Calculated properties

compound; system; observed; method; ionization energy [eV]
tetragonal MgH₂; (110)-oriented surface; -; DFT-r2SCAN; 6.2
Ruddlesden–Popper NiK₂F₄; (001)-oriented surface; -; r²SCAN+U; 5.7
rocksalt KCl; (100)-oriented surface; KCl (Fm-3m): ionisation energy = 8.72 eV (photoelectric threshold); r²SCAN+rVV10; 6.5